We ran r²SCAN on the Σ5 (210)[001] symmetric tilt grain boundary in rutile SnO2 (remark: may depend on the cell's size) and found that its shortest O-O distance is 2.55 angstrom, its shortest O···Sn contact is 2.00 angstrom and its shortest Sn-Sn distance is 3.20 angstrom.